[DFT-PBEsol] inverse Heusler Ti₂CoAl: ΔH_f = -0.27 eV/atom
[DFT (LDA)] TaIrCoAl (space group P4mm, tetragonal): ΔH_f = -0.63 eV/atom
[DFT-PBEsol] Re₃FeB₄ (space group Pm, monoclinic): ΔH_f = -0.24 eV/atom
[hybrid DFT (HSE06)] In₇NP₆ (space group R3m, rhombohedral) (remark: doubtful: it includes the strain energy of another functional's geometry): ΔH_f = -0.19 eV/atom
[hybrid DFT (HSE06)] ZnGa2Se4 (space group P-42m): ΔH_f = -0.77 eV/atom
[DFT-PBEsol] InHOS (space group P2₁/m, monoclinic): ΔH_f = -1.02 eV/atom
[optB88-vdW] SnGe3STe3 (space group Pm): ΔH_f = -0.25 eV/atom
[BLYP] ordered Zn₀.₈Hg₀.₂S (space group R3m, rhombohedral): ΔH_f = -0.77 eV/atom
[r²SCAN+SOC] Zr₄AgZn₃ (space group P4/mmm, tetragonal): ΔH_f = -0.24 eV/atom
[DFT (r2SCAN)] AgGaSe₂ (space group P4̄m2, tetragonal): ΔH_f = -0.51 eV/atom [experiment: AgGaSe2 (I-42d): formation enthalpy -239.4 kJ/mol (298 K, EMF)]
[DFT-PBEsol] ZrTiNbAu (space group P4mm, tetragonal): ΔH_f = -0.29 eV/atom
[PET-MAD-S 1.6 (machine-learned potential)] ZrTaW₈ (space group P1̄, triclinic): ΔH_f = 0.00 eV/atom
[DFT (LDA)] Pb₃C₂Ge (space group Imm2, orthorhombic): ΔH_f = 1.12 eV/atom
[r²SCAN+rVV10] Cu₅SbTe₂ (space group I4/mmm, tetragonal): ΔH_f = -0.01 eV/atom
[hybrid DFT (HSE06)] TiAgGa (space group Amm2, orthorhombic): ΔH_f = -0.18 eV/atom
[DFT (LDA)] Cu₂HgPbS₄ (space group I4̄2m, tetragonal) (remark: doubtful: it includes the strain energy of another functional's geometry): ΔH_f = -0.29 eV/atom
[DFT (r2SCAN)] WMoGeSi₃ (space group Cm, monoclinic): ΔH_f = -0.27 eV/atom
[hybrid DFT (HSE06)] MgHg₂ZnTe₄ (space group R3m, rhombohedral): ΔH_f = -0.54 eV/atom
[DFT-PBEsol] ZrNbRu2 (space group P4/mmm): ΔH_f = -0.39 eV/atom
[DFT (LDA)] ScIn3BN5 (space group R3m) (remark: doubtful: it includes the strain energy of another functional's geometry): ΔH_f = -0.42 eV/atom
[hybrid DFT (HSE06)] Ca₃In₂As₄ (space group C2/m, monoclinic): ΔH_f = -0.91 eV/atom
[PET-OMAD-S (machine-learned potential)] AuPd₂Zn (space group I4/mmm, tetragonal): ΔH_f = -0.35 eV/atom
[hybrid DFT (HSE06)] Ba₂ZrS₂Te₂ (space group I4/mmm, tetragonal) (remark: doubtful: it includes the strain energy of another functional's geometry): ΔH_f = -1.94 eV/atom
[rMS-RPBEl] Al₅Sb₃Te₃ (space group Pmm2, orthorhombic): ΔH_f = -0.30 eV/atom
[r²SCAN+SOC] TaNb₂Ru₆Pt₃ (space group C2/m, monoclinic): ΔH_f = -0.46 eV/atom
[DFT-PBEsol] Ba₂SrInC (space group P4/mmm, tetragonal): ΔH_f = 0.21 eV/atom
[PBEsol+SOC] SnSi3Ge4 (space group P3m1) (remark: doubtful: it includes the strain energy of another functional's geometry): ΔH_f = 0.08 eV/atom
[SevenNet-0 (machine-learned potential)] ZrSi₂C₃ (space group Imm2, orthorhombic): ΔH_f = -0.21 eV/atom
[r²SCAN+SOC] TiZr₅C₃ (space group R3, rhombohedral): ΔH_f = -0.71 eV/atom
[optB86b-vdW] IrAg₇ (space group Fm3̄m, cubic): ΔH_f = 0.16 eV/atom
[MACE-MPA-0 (machine-learned potential)] Rb₂BaSn₂Te₄ (space group C2/m, monoclinic): ΔH_f = -0.92 eV/atom
[r²SCAN+D3(BJ)] CdZn₃SiO₆ (space group R3m, rhombohedral): ΔH_f = -1.56 eV/atom